r2SCAN+U gives Ba3Hf2MoO9 (C2/m) an effective hole mass 5° away from the [10−1] direction of 1.9 mₑ, a m_h* (∥ b) of 7.7 mₑ and an effective hole mass 15° away from the [101] direction of 9.8 mₑ. r2SCAN+rVV10 gives C12H8Br2CoN4 (P-1) a m_h* along a of 0.71 mₑ. r2SCAN+rVV10 gives Rb2TbYS4 (P2/m) a m_h* (∥ b) of 0.64 mₑ, a m_h* along a of 0.65 mₑ and an out-of-plane hole effective mass (⊥ ab) of 4.3 mₑ. r2SCAN+rVV10 predicts that Tl3TbBi2S6 (C2/m) has a hole effective mass m_h* at 5° from [001] of 0.64 mₑ, a hole effective mass at 5° from the normal to the bc plane of 0.97 mₑ and a m_h* (∥ b) of 1.1 mₑ. r2SCAN gives Ba2Ti3Ir4O18 (P2_1/c) an effective hole mass along the crystallographic c axis of 1.8 mₑ, a m_h* (∥ b) of 13 mₑ and a hole effective mass perpendicular to the bc plane of 34 mₑ. r2SCAN+rVV10 gives α-WCl6 a hole effective mass in the ab plane of 3.3 mₑ and an effective hole mass along the crystallographic c axis of 5.9 mₑ. r2SCAN predicts that LiInNb3Cl9 (P-1) has an effective hole mass 3° away from the [101] direction of 1.4 mₑ, an effective hole mass 10° away from the [011] direction of 2.0 mₑ and an effective hole mass 11° away from the [110] direction of 3.2 mₑ. r2SCAN+rVV10 predicts that AgPd3Cl8 (C2/m) has a hole effective mass perpendicular to the bc plane of 1.2 mₑ, a m_h* (∥ b) of 2.4 mₑ and an effective hole mass along the crystallographic c axis of 3.3 mₑ. r2SCAN+rVV10 gives C19H15NO3S (P-1) a m_h* (∥ b) of 1.6 mₑ and a hole eff. mass (6° from a) of 35 mₑ. r2SCAN+U+rVV10 predicts that Rb2CrCl4 (Cmce) has a m_h* (∥ b) of 1.0 mₑ, an effective hole mass along the crystallographic c axis of 1.0 mₑ and a m_h* along a of 22 mₑ. r2SCAN+U predicts that Ni2HfGeO6 (R3) has a hole effective mass in the ab plane of 7.3 mₑ and an effective hole mass along the crystallographic c axis of 3.4 mₑ. r2SCAN+U predicts that Co2Sc2O7 (I4_1/a) has a hole effective mass in the ab plane of 3.3 mₑ and an effective hole mass along the crystallographic c axis of 2.8 mₑ. r2SCAN+rVV10 gives CaH2At2 (C2/m) a m_h* (∥ b) of 0.81 mₑ and a m_h* along a of 0.81 mₑ. r2SCAN predicts that BeInAlSe4 (I-4) has a hole effective mass in the ab plane of 0.91 mₑ and an effective hole mass along the crystallographic c axis of 0.95 mₑ. r2SCAN+rVV10 gives CsMgAuSe2 (Cmme) a m_h* along a of 0.28 mₑ, an effective hole mass along the crystallographic c axis of 2.0 mₑ and a m_h* (∥ b) of 7.9 mₑ. r2SCAN predicts that Ca3Al2As4 (Pnnm) has an effective hole mass along the crystallographic c axis of 0.24 mₑ, a m_h* (∥ b) of 0.74 mₑ and a m_h* along a of 1.7 mₑ. r2SCAN+rVV10 predicts that Rb3AlAs2 (Ibam) has an effective hole mass along the crystallographic c axis of 0.67 mₑ, a m_h* along a of 0.67 mₑ and a m_h* (∥ b) of 7.1 mₑ. r2SCAN predicts that Y5Pa2O12 (C2/m) has a m_h* (∥ b) of 4.5 mₑ and a hole effective mass at 5° from the normal to the bc plane of 23 mₑ. r2SCAN+rVV10 gives Cs2NpBr2Cl4 (I4/mmm) a hole effective mass in the ab plane of 10 mₑ and an effective hole mass along the crystallographic c axis of 7.0 mₑ. r2SCAN+rVV10 gives EuSnI4 (C2/m) a m_h* (∥ b) of 8.8 mₑ. r2SCAN predicts that K2(O2)Cl (I4/mmm) has an effective hole mass along the crystallographic c axis of 36 mₑ. r2SCAN gives Na2In2B2P4O16(OH)2 (P2_1/c) a m_h* along a of 1.9 mₑ. r2SCAN predicts that Rb2Y4Cu4S9 (C2/m) has a m_h* (∥ b) of 0.82 mₑ, a hole eff. mass (12° from a) of 2.0 mₑ and a hole effective mass m_h* at 12° from the (001) normal of 2.7 mₑ. r2SCAN+rVV10 gives CdIn2Cl2F2 (C2/m) a [10−1] hole mass of 0.86 mₑ, a m_h* (∥ b) of 1.3 mₑ and a hole effective mass m_h* at 23° from the (001) normal of 3.5 mₑ. r2SCAN predicts that NaPbO(AsO4) (C2/c) has a hole effective mass m_h* at 19° from [001] of 2.2 mₑ, a hole effective mass at 19° from the normal to the bc plane of 4.5 mₑ and a m_h* (∥ b) of 10 mₑ. r2SCAN+rVV10 gives MgSb2H4F16 (P-1) a hole effective mass at 15° from the normal to the ac plane of 15 mₑ, a hole eff. mass (24° from a) of 31 mₑ and an effective hole mass 13° away from the [101] direction of 46 mₑ. r2SCAN predicts that Sr6Mg7H26 (C2/m) has a m_h* (∥ b) of 0.99 mₑ, a hole eff. mass (13° from a) of 2.5 mₑ and a hole effective mass m_h* at 13° from the (001) normal of 6.7 mₑ. r2SCAN predicts that TeO3 (Pnma) has a m_h* (∥ b) of 1.9 mₑ, a m_h* along a of 3.5 mₑ and an effective hole mass along the crystallographic c axis of 5.9 mₑ. r2SCAN gives CaC2 (R-3m) a hole effective mass in the ab plane of 1.7 mₑ and an effective hole mass along the crystallographic c axis of 0.55 mₑ. r2SCAN+rVV10 gives C13H21NO2 (P-1) a hole eff. mass (6° from a) of 3.8 mₑ and an effective mass of holes at 7° to the b-axis of 26 mₑ. r2SCAN+rVV10 predicts that SrAs2O4 (C2/m) has a m_h* (∥ b) of 0.51 mₑ, an effective hole mass 19° away from the [101] direction of 19 mₑ and an effective hole mass 31° away from the [10−1] direction of 24 mₑ. r2SCAN+rVV10 predicts that Pu2Br3F2 (C2/m) has an effective hole mass 19° away from the [101] direction of 16 mₑ.